| Compound | Symmetry | System | Functional | Remark | Result |
|---|---|---|---|---|---|
| HfV5CN5 | P3m1 | - | GGA-PBE | - | N(E) within ~0.4 eV of EF 0.665 states/eV per atom |
| ordered TaWSe3.5Te0.5 | P1 | +2.4% uniaxial strain along [001] | r2SCAN+D3(BJ) | doubtful | N(E) within ~0.4 eV of EF 0.452 states/eV per atom |
| TiHf2NbO8 | Pmmm | +1.2% biaxial strain in the (100) plane | SCAN | doubtful | N(E) within ~0.4 eV of EF 0.221 states/eV per atom; near-EF spin polarization 35.39 % |
| B2 CdAu | Pm-3m | - | GGA-PBEsol | - | N(E) within ~0.4 eV of EF 0.249 states/eV per atom; maximum zone-centre phonon frequency ω_max of the modelled cell 123.0 cm-1 |